Calculated properties

* perovskite neodymium scandate, electron carriers: r2SCAN + SOC Seebeck coefficient S at T = 600 K and doping concentration 1e+18 cm⁻³ -752 uV/K, Seebeck coefficient S at T = 600 K and doping concentration 1e+19 cm⁻³ -553 uV/K, Seebeck coefficient S at T = 600 K and doping concentration 1e+20 cm⁻³ -357 uV/K, Seebeck coefficient S at T = 600 K and doping concentration 1e+21 cm⁻³ -176 uV/K